Simulation summary

Formula	Symmetry	Method	Lowest optical phonon at the zone centre (negative if imaginary) [cm⁻¹]	Mean electronic relative permittivity	Long-wavelength refractive index (mean over directions)	Birefringence (extraordinary less ordinary index)
Ag$_{2}$RbPS$_{4}$	I$\bar{4}$2m, no. 121	DFT-r2SCAN	23.18	5.312	2.305	-0.133